[SevenNet-l3i5 (machine-learned potential)] Al4ZrGeO10 (Amm2): cell volume per atom = 10.9 Å³/atom
[DFT (PBEsol)] HfTiPt₃Ni₃ (Fmmm), at 6 GPa: cell volume per atom = 13.3 Å³/atom
[rev-vdW-DF2] ordered ReS₀.₄Se₀.₈Te₀.₈ (P3m1): cell volume per atom = 21.2 Å³/atom
[DFT (r2SCAN)] ordered Mg₀.₈Zn₀.₂Se₀.₂Te₀.₈ (Cm), +0.75% biaxial strain in the (001) plane: cell volume per atom = 31.3 Å³/atom